First-principles data

transition-state theory on HSE06-D3(BJ)//r²SCAN+rVV10 with a ωB97M-V cluster correction gives the reaction Si2Cl6(g) → Si2Cl5* + Cl* (dissociative adsorption) at the two atoms of one dimer (bare Si and bare Si) on otherwise Cl-terminated Si(001)-(2×1) (in-plane supercell area of 2.36 nm²) (remark: r2SCAN+rVV10 missed its lab check on barriers) a log10(r/s⁻¹) per free site from the gas at 1 Torr and 400 °C of 0.5, a log10(r/s⁻¹) per free site from the gas at 1 Torr and 600 °C of 0.5, a log10(r/s⁻¹) per free site from the gas at 1 Torr and 800 °C of 0.5, a log10(r/s⁻¹) per free site from the gas at 1 Torr and 1000 °C of 0.5, a log10(k/s⁻¹) from the adsorbed state at 400 °C of 7.1 and a log10(k/s⁻¹) from the adsorbed state at 600 °C of 8.3. transition-state theory with Eckart tunneling on r²SCAN-D4//ωB97X-D3(BJ) gives the gas-phase formation of W(HCOO)(CH₃)₅ and CH₄ from W(CH₃)₆ and HCOOH by protonolysis (remark: the same calculation in ωB97M-V missed its lab check on rates) a log10 of the bimolecular rate constant in cm³/(molecule·s) at 100 °C (high-pressure limit) of -16.8, a log10 of the bimolecular rate constant in cm³/(molecule·s) at 200 °C (high-pressure limit) of -16.7, a log10 of the bimolecular rate constant in cm³/(molecule·s) at 300 °C (high-pressure limit) of -16.6 and a log10 of the bimolecular rate constant in cm³/(molecule·s) at 400 °C (high-pressure limit) of -16.5. r²SCAN on HSE06 geometries predicts that a complex of a F-on-O substitution and a F-on-O substitution (F_O–F_O) in θ-alumina [No. 12] (charge +1, spin 1/2, on the O site with 3 Al at a mean 1.83 Å and the O site with 3 Al at a mean 1.79 Å, about C1 symmetry, nucleus: Al with 3 O at 1.75 to 1.80 Å and 1 F at 1.98 Å, 2.71 Å from the atom with the most spin) (remark: this charge is never the stable one) has an aluminum-27 nuclear quadrupole coupling eQV_zz/h of 17.2 MHz and a Voronoi atomic spin population ρ of 0.236 electrons. PBEsol on r²SCAN geometries predicts that a Pd-on-C substitution (Pd_C) in cubic TiC (titanium carbide) [No. 225] (remark: not checked against measurements) has a Pd impurity formation energy, referenced to bulk Pd and diamond of 4.51 eV.